Relaxed structures from a DFT study of the aqueous cleavage of the Si-O bond of Si(OH)2-O in the ring Si(OH)2O(SiH2O)3 (a cluster model of SiO2) by HF with H3O⁺; 3 further explicit waters, its parts already together

They can include metastable forms and fragments. Learned potentials proposed many of the starting structures.

The reactants' complex (1 F, 18 H, 10 O and 4 Si atoms, charge +1, singlet), relaxed in B3LYP-D4 in a continuum of water:
33
pbc="F F F"
O -0.132 -1.415 1.428
Si -0.458 0.181 1.215
O 0.842 1.009 1.769
O -1.778 0.632 2.021
Si -3.335 1.127 2.177
O -3.88 1.682 0.742
Si -4.198 1.531 -0.858
O -2.838 1.111 -1.662
Si -1.437 0.275 -1.797
O -0.624 0.372 -0.375
F 1.211 -1.418 -2.49
O 3.213 0.609 0.387
O 3.696 -2.06 0.461
O 2.513 0.527 -2.18
O 1.397 -2.709 -0.301
H -0.015 -1.771 2.323
H 0.743 1.939 2.026
H -3.37 2.236 3.148
H -4.146 -0.027 2.611
H -5.221 0.482 -1.051
H -4.645 2.844 -1.359
H -1.749 -1.137 -2.089
H -0.625 0.922 -2.839
H 1.802 -0.511 -2.352
H 3.894 1.257 0.628
H 3.903 -2.371 1.357
H 2.37 -2.485 0.037
H 3.624 -1.073 0.524
H 2.426 0.814 0.944
H 1.993 1.319 -2.394
H 2.772 0.611 -1.216
H 1.284 -2.232 -1.184
H 0.769 -2.272 0.349
